Calculated properties

yttrium sesquioxide(0001) surface [#167], 10.0 Å thick; LDA; valence band maximum below the vacuum level 3.92 eV